Calculated properties

At the r2SCAN+D3(BJ)-ATM level, VWSiN (Pmm2, #25) shows a formation energy of -0.35 eV per atom.
At the HSE06 level, CsRbScInO4 (P2/m) (on the lattice of CsRbTlInO4) shows a calculated band gap of 3.74 eV.
According to PBEsol, AgZn3Pt4La2 (C222, #21) has a bulk modulus of 117 GPa.
At the PET-OMAD-S (machine-learned potential) level, AgNaS (F-43m, #216) shows a bulk modulus of 43 GPa.
At the HSE06 level, Ti3S (R-3c, #167) shows a density of states within about 0.2 eV of the Fermi level of 0.516 states/eV per atom.
According to r2SCAN, ordered Hg0.8Zn0.2S0.8Se0.2 (R3m, #160) has a volume of 25.3 Å³ per atom.
At the r2SCAN level, ordered LiCaAs0.5P0.5 (P-4m2, #115) shows a calculated band gap of 2.12 eV.
According to r2SCAN, YRhSe (F-43m) has a formation energy of -1.21 eV per atom.
According to BEEF-vdW, Al3PAsSb (C222_1, #20) (at a pressure of 1.5 GPa) has a calculated band gap of 1.40 eV.
According to PBEsol, AgRbCs2F4 (Immm, #71) has a volume of 22.5 Å³ per atom.
At the r2SCAN level, Ni2PtCo (P4/mmm, #123) shows a volume of 12.0 Å³ per atom.
According to SCAN+rVV10, GaInS2Te (Cc, #9) has a volume of 27.8 Å³ per atom.